First-principles data

Compound	Symmetry	Theory	Remark	Mixing enthalpy with respect to Amm2 In3AlSb4 and Amm2 Ga3AlSb4 [meV/atom]
In2GaAlSb4	Amm2	PBEsol+D3(BJ)	doubtful: it includes the strain energy of another functional's geometry	3.979